| crystal | space group | system | method | remark | result |
|---|---|---|---|---|---|
| YRh2GaSi | P4/nmm | (100) surface, 6.1 Å film | AM05 | - | work function 3.83 eV |
| La3PdAl3Si2 | P31m | Sn_Si, 1 in 12 | HISS | - | density of states within about 0.4 eV of the Fermi level 0.369 states/eV per atom |
| AlB2-type hafnium diboride | P6/mmm | (10-11) surface plane, 6.4 Å film | GGA-PBEsol | - | density of states within about 0.2 eV of the Fermi level 0.286 states/eV per atom |
| LaZnPO | P4/nmm | (100) surface plane, 6.0 Å film | r2SCAN meta-GGA | - | electron affinity 2.95 eV |
| Ba2ZnIn | Fm-3m | (110) surface plane, 14.5 Å film | HSE06 hybrid DFT | - | calculated band gap 0.00 eV |
| Ba2PdGa2 | C2/m | (010) surface plane, 8.6 Å film | TM | - | work function 2.70 eV |
| HfZrN2 | P-6m2 | Na_Hf, 1 in 9 | GGA-PBEsol | - | density of states within about 0.4 eV of the Fermi level 0.256 states/eV per atom |
| RuRh3 | P63/mmc | (0001) surface plane, 6.5 Å film | r²SCAN+SOC | - | work function 5.23 eV |
| AlB2-type ScB2 | P6/mmm | - | r²SCAN-L | - | density of states within about 0.4 eV of the Fermi level 0.289 states/eV per atom |
| Ni2Ge (dinickel germanide) | P63/mmc | Al_Ni (14-fold site), 25% Al | HSE06 hybrid DFT | - | density of states within about 0.4 eV of the Fermi level 0.217 states/eV per atom |
| ZrTi2N3 | P-3m1 | C_N (site 2 of 4), 1 in 24 | r2SCAN meta-GGA | - | substitution energy 1.53 eV |
| Cs4RhO4 | I4/m | - | GGA-PBEsol | not the ground state | elastic constant C44 3.53 GPa; largest spin moment on one atom 1.367 μB; Poisson's ratio (Hill average) 0.354; longitudinal speed of sound in a polycrystal 2.496 km/s; transverse speed of sound in a polycrystal 1.186 km/s; elastic Debye temperature 138.0 K |